DFT results

the reaction SiH3Br* → SiH2Br* + H* on Si-terminated C54-TiSi2(111) was studied in harmonic transition-state theory on optB88-vdW//rev-vdW-DF2 (remark: the same calculation in rev-vdW-DF2 missed its lab check on barriers; a pose with a barely broken bond is lower; the saddle is mainly another motion than the bond's breaking), where its log10 of the forward rate constant in s⁻¹ (200 °C) equals 8.9, its log10 of the forward rate constant in s⁻¹ (300 °C) equals 9.2 and its log10 of the forward rate constant in s⁻¹ (400 °C) equals 9.4.